Simulation summary

thermal atomic layer deposition of CoSi2 from CoCl2, followed by SiCl4 and then H2, on the Si-terminated CoSi2(111) surface, doses: 10 Pa for 2 s then 100 Pa for 10 s then 100 Pa for 10 s, with 5 s purges by a mean-field microkinetic model on rev-vdW-DF2 (worse than guessing on published processes) (remark: this model missed its lab check; growth from the precursor alone may be false; some by-products' volatility is assumed; saturation is unsure, as dense layers rebuild the surface; self-limited growth, off the film's composition) -> net Co gain per ALD cycle at a substrate temperature of 300 °C 5.2 atoms/nm², net Si gain per ALD cycle at a substrate temperature of 300 °C 0.00 atoms/nm²
thermally activated ALD of CoSi on Co/Si-terminated CoSi(100) with Co[MeC(NMe)2]2 in the first half-cycle and Si2H6 in the second, doses: 10 Pa for 2 s then 100 Pa for 10 s, with 5 s purges, Me-amd: N,N'-dimethylacetamidinate by a mean-field microkinetic model on r²SCAN+rVV10//rev-vdW-DF2 (worse than guessing on published processes) (remark: this model missed its lab check; growth from the precursor alone may be false; the precursor already loosens a ligand as it lands; the model has no sink for the precursor's carbon, so any that stays limits growth; the precursor may be bound too weakly, as this method favours another spin; the slab's lower magnetic state isn't used; no growth of CoSi, with solid Si3N4 favoured; that may be false, as this functional puts deposition too far uphill; not yet steady) -> net Co gain per ALD cycle at a substrate temperature of 100 °C 0.00 atoms/nm², net Si gain per ALD cycle at a substrate temperature of 100 °C 0.0068 atoms/nm²
thermal ALD cycle CoCl2/purge/NH3/purge/H2/purge for Co growth on Co(0001), doses: 10 Pa for 2 s then 100 Pa for 10 s then 100 Pa for 10 s, with 5 s purges by a mean-field microkinetic model on RPBE//rev-vdW-DF2 (worse than guessing on published processes) (remark: this model missed its lab check; growth may be false or begin too cold, as the functionals may put it too far downhill; no growth of Co; that may be false, as this functional puts deposition too far uphill) -> net Co gain per ALD cycle at a substrate temperature of 100 °C 0.00 atoms/nm², net Co gain per ALD cycle at a substrate temperature of 200 °C 0.00 atoms/nm², net Co gain per ALD cycle at a substrate temperature of 300 °C 0.049 atoms/nm²